Computed values

Task: estimate the r2SCAN result for interstitial H at the (-111) twin boundary in monoclinic HfO2 (charge +1, one solute atom per 1.32 nm²) (remark: not checked against measurements; no finite-size charge correction; the two grains differ in potential).
Answer: segregation energy of the most favorable segregation site, with respect to an interstitial site in bulk HfO<sub>2</sub> (negative for binding) -0.87 eV